DFT results

Crystal  Symmetry  System  Theory  Remark  Result
K2Ga2S2TeSe  Pm, no. 6  -  HSE06 hybrid DFT  -  theoretical direct band gap 1.984 eV
AgZr  P-3m1  -  TM  -  D(E) averaged from about 0.2 eV below to about 0.2 eV above EF 0.867 states/eV per atom
Ba2ScAuO6  Fm-3m, no. 225  -  vdW-DF3-opt1  doubtful  hole effective mass (harmonic mean over directions) 2.890 m0
Cs3F2Cl  P-3m1  -  r2SCAN+SOC  doubtful  hole effective mass (harmonic mean over directions) 4.073 m0
Zr3ZnC  Pm-3m, no. 221  -  HSE03  -  D(E) averaged from about 0.2 eV below to about 0.2 eV above EF 0.419 states/eV per atom; arithmetic mean of the Voigt and Reuss shear moduli 101.6 GPa; aggregate Young's modulus Y (VRH) 245.5 GPa; elastic tensor component C11 314.7 GPa; elastic tensor component C12 52.77 GPa; elastic tensor component C44 85.66 GPa
AlPSnS  P3m1, no. 156  -  PET-OMat-S+D3(BJ) (machine-learned potential)  -  wavenumber of the lowest-lying optical phonon at the Brillouin zone centre (negative if imaginary) 62.85 1/cm
Sc2HfCu  P4/mmm, no. 123  [001] axis strained by +1%, remaining dimensions unchanged  HSE06 hybrid DFT  -  wavenumber of the lowest-lying optical phonon at the Brillouin zone centre (negative if imaginary) 57.75 1/cm
GeInSbSe  P3m1  -  r2SCAN+rVV10  doubtful  CBM effective mass 0.13 m0
Zr4GaZnC2  P-6m2  -  r2SCAN meta-GGA  -  D(E) averaged from about 0.2 eV below to about 0.2 eV above EF 0.559 states/eV per atom
Hf2ZrCuN  P4/mmm, no. 123  at the lattice parameters of Hf2ZrAgN  r2SCAN meta-GGA  -  average nearest-neighbor distance ⟨dNN⟩ 2.391 angstrom; average of the 12 shortest interatomic distances from the Cu site 3.129 angstrom
W3Ge  P4/mmm, no. 123  -  r2SCAN+SOC  -  cell volume per atom 15.5 Å^3/atom
Sr2CuO3  Immm, no. 71  uniaxially strained by -2% along [001]  DFT (PBEsol)  -  D(E) averaged from about 0.2 eV below to about 0.2 eV above EF 0.111 states/eV per atom; strain energy 3.548 meV atom⁻¹; axial stress under uniaxial loading (tensile positive) -4.109 GPa
AgZn3InS5  P1, no. 1  under 2 GPa pressure  r2SCAN meta-GGA  -  cell volume per atom 20.9 Å^3/atom
AuInS2  I-42d, no. 122  -  PET-OMAD-S (machine-learned potential)  without LO-TO splitting  highest optical phonon frequency at Γ 296 1/cm
Pd2AgAs  Fm-3m, no. 225  -  HSE06 hybrid DFT  -  cell volume per atom 15.8 Å^3/atom
CuZn2GaTe4  I-42m, no. 121  +1.6% biaxial (100) strain at constant perpendicular cell length  optB88-vdW  -  strain energy 5.126 meV atom⁻¹; mean biaxial stress (tension positive) 1.685 GPa
Ag2CaSnS4  I-42m, no. 121  -  HSEsol  -  theoretical bandgap 2.02 eV
Ga2Al3As3Sb2  Imm2  +3% biaxial strain in the (001) plane, other dimensions held  HSE06 hybrid DFT  -  wavenumber of the lowest-lying optical phonon at the Brillouin zone centre (negative if imaginary) 57.85 1/cm
LiAgZnSiSe3Te  P1, no. 1  -  MACE-MPA-0 (machine-learned potential)  -  enthalpy of formation -0.54 eV/atom
CaBa2Br6  R-3m, no. 166  -  rVV10  -  arithmetic mean of the Voigt and Reuss shear moduli 6.29 GPa; aggregate Young's modulus Y (VRH) 16.81 GPa; elastic tensor component C11 35.07 GPa; elastic tensor component C12 13.66 GPa; elastic tensor component C13 15.58 GPa
Cd2Zn3S3Se2  R3m, no. 160  -  PET-MAD-S 1.6 (machine-learned potential)  without LO-TO splitting  highest optical phonon frequency at Γ 320 1/cm
RuCu3  Cmmm  -  DFT (PBEsol)  -  enthalpy of formation 0.18 eV/atom
BiIn2SbTe6  Pm, no. 6  +3% biaxial (001) strain at constant perpendicular cell length  HSE06+D3(BJ)  -  theoretical direct band gap 0.845 eV
NaLiCdSnS3Se  P1, no. 1  -  DFT (PBEsol)  -  CBM effective mass 0.22 m0
Ge7C3  Imm2  -  DFT-LDA  -  cell volume per atom 15.1 Å^3/atom
La4Pt2Zn3Ag3  Fmm2, no. 42  -  HSE06 hybrid DFT  -  D(E) averaged from about 0.4 eV below to about 0.4 eV above EF 0.574 states/eV per atom
CsVS2  C2/c, no. 15  -  r2SCAN meta-GGA  -  highest spin moment of any atom 0.000 Bohr magnetons
KSr2Nb3O10  P4/mmm, no. 123  -  DFT (PBEsol)  doubtful: the cell is unstable against strain in DFT  elastic tensor component C11 282.4 GPa; elastic tensor component C12 34.53 GPa; elastic tensor component C13 47.04 GPa; elastic tensor component C33 118.1 GPa; elastic tensor component C44 -54.54 GPa
NbTiZnIn  P4mm, no. 99  -  HSE06 hybrid DFT  -  theoretical bandgap 0.00 eV
Zn4SeTe3  R3m, no. 160  -  r2SCAN meta-GGA  -  enthalpy of formation -0.61 eV/atom
Co2N  Pnnm  +3.6% shear strain between [010] and [100]  DFT (PBEsol)  without LO-TO splitting  highest optical phonon frequency at Γ 694 1/cm
Rb4GaBr5  I4, no. 79  -  DFT (PBEsol)  -  wavenumber of the lowest-lying optical phonon at the Brillouin zone centre (negative if imaginary) 38.00 1/cm; one-third of the trace of the high-frequency dielectric tensor 3.020; directionally averaged long-wavelength refractive index 1.738; birefringence Δn (ne − no) -0.008